Simulation summary

- Ti4Cu3Ni3 in Cmmm, (1+1) SL: DFT-PBEsol net moment 0.07 μB per atom
- Mn3Fe3Ge2 in Pmmm, (1+1) SL: DFT (LDA) net moment 0.60 μB per atom
- vanadium ditelluride (VTe2) in P-3m1: rVV10 net moment 0.39 μB per atom
- Pt4NiCu3 in P4/mmm: mBEEF net moment 0.23 μB per atom
- GdLuCu2Si2 in P-3m1, (1+1) SL: DFT-PBEsol net moment 1.18 μB per atom
- VAu2 in Immm: DFT (LDA) net moment 0.48 μB per atom
- L12 FePt3 in Pm-3m: rVV10 (remark: not the ground state) net moment 1.10 μB per atom [experiment: FePt3 (disordered fcc, Fm-3m): saturation moment per atom = 1 μB (disordered by cold working, low temperature)]
- Nb2Fe in I4/mmm: MS-B86bl net moment 0.28 μB per atom
- CoNi in P4/nmm, (2+2) SL: DFT-PBEsol net moment 1.10 μB per atom [experiment: Co0.5Ni0.5 (alloy, fcc, Fm-3m): saturation moment per atom = 1.173 μB (298 K)]
- Nd2InAl in P4/mmm: PBEsol+SOC net moment 1.81 μB per atom
- NpAlGa in P6/mmm, (2+2) SL: DFT (LDA) net moment 1.06 μB per atom
- SrCo2Ga in Pmmn: DFT-PBEsol net moment 0.56 μB per atom
- CoNi3Se4 in P-43m: DFT-PBEsol net moment 0.17 μB per atom
- Sc6Ru4FeCo in Pmma, 2 + 2 superlattice: HISS net moment 0.21 μB per atom
- CoRuCuAl2 in Pmn21, (2+2) SL: hybrid DFT (HSE06) net moment 0.27 μB per atom
- ScTiAu2 in Pmm2, (1+1) SL: HSEsol net moment 0.22 μB per atom